Calculated properties

Task: estimate the LDA result for monoclinic Sn2Zn2CdMgO8 (C2/m).
Answer: energy of mixing from MgZnSnO4 and CdZnSnO4 in the Imma structure 9.601 meV/atom

Q: What does PET-OMat-S+D3(BJ) (machine-learned potential) give for Sc(Hf) (next to 1 S and 5 Se) in a sheet of ZrHf2S2Se4 (1 out of 6)?
A: The substitution energy is 0.02 eV.

Task: estimate the HSE06@PBE result for the (001) surface of Na3AsS4 (I-43m) (17.5 Å film).
Answer: electron affinity 3.98 eV

Q: What does GGA-PBE give for Ga(Si) (site 3 of 3) in monoclinic silica (C2) (1 out of 8)?
A: The lattice constant a is 7.637 Å, the lattice constant b is 12.32 Å, the lattice constant c is 5.056 Å, the mean distance from the doped site to its 4 nearest neighbours is 1.843 Å and the change in volume per atom is 2.614 %.

Task: estimate the SevenNet-l3i5+D3(BJ) (machine-learned potential) result for PbMgO2 (P4/nmm).
Answer: volume 15.1 Å³/atom

Q: What does RPBE give for trigonal Al6AsP5 (P31m)?
A: The volume is 21.7 Å³/atom.

Task: estimate the GGA-PBEsol result for the monoclinic VTiGe2Si2(100) surface (C2) (thickness t = 6.2 Å).
Answer: surface energy 1.85 J/m2

Q: What does GGA-PBE give for a neutral Ti-on-Al antisite (next to 8 Al, 3 Nb and 1 Ti) in TiNbAl6 (C2/m) (24-atom cell)?
A: The density of states within about 0.4 eV of the Fermi level is 0.359 states/eV per atom.